Simulation summary

PBEsol+D3(BJ) gives NaLi2Se3S6 [Imm2] (remark: doubtful: it includes the strain energy of another functional's geometry) an energy of mixing ΔE_mix (reference states: NaLi2Se9 and NaLi2S9, both in space group Imm2) of 5.462 meV per atom.